First-principles data

When the reaction Si-H* + GeCl4 → Si-Cl* + GeHCl3 on H-capped silicon (100)-(2×1) surface, one H on each atom of the dimers (1.18 nm² cell) is calculated with rev-vdW-DF2//r2SCAN+rVV10 (remark: r2SCAN+rVV10 missed its lab check on barriers), the Ea from the adsorbed state is 1.21 eV and the transition-state energy relative to the separated reactants is 0.89 eV.

We ran r2SCAN+rVV10 on the etch step (*O)SiF3 + CF4(g) → *OCF3 + SiF4(g) (CF4 breaking the last Si-O back bond; once the site has reacted with 1 HF) on SiO₂ (amorphous, F coverage 4.1 nm⁻²) (at the Si that starts bonded to F at 1.56, F at 1.57, F at 1.57 and O at 1.61 Å, whose 1.61 Å bond breaks, 1.45 nm² cell) (remark: this method missed its lab check on barriers; one patch of a glass that a learned potential made; one site of one small amorphous model; the surface is metastable, as it has a lower form) and found that its energy barrier from the adsorbed reactants to the transition state is 2.95 eV, its transition-state energy relative to the separated reactants is 2.74 eV, its reverse activation energy relative to the adsorbed products is 3.14 eV and its overall reaction barrier, taken as the greatest climb from any state to a later one on the energy profile including desorption is 2.95 eV.